DFT results

wurtzite gallium nitride, Mn–Sc defect pair (Mn_Ga–Sc_Ga), charge -1, spin 5/2, about Cs symmetry, nucleus: Ga with 4 N at 1.90 to 1.97 Å, 3.18 Å from the atom with the most spin, mean of 2 alike / PBEsol on HSE06 geometries (remark: the isotropic part lacks core polarization) / isotropic hyperfine parameter a(⁶⁹Ga): 10.4 MHz / ⁶⁹Ga anisotropic hyperfine parameter b (A∥ = a + 2b): 0.65 MHz